Computed values

Within HSEsol, cubic Rb4I3Br [Pm-3m, no. 221] (remark: doubtful: it includes the strain energy of another functional's geometry) is found to have a mixing energy relative to RbI and RbBr in the Fm-3m structure of 11.80 meV atom⁻¹.